- Cu₃AuO₂ (R3̄m, no. 166): MACE-MPA-0 (machine-learned potential) volume 14.3 Å³/atom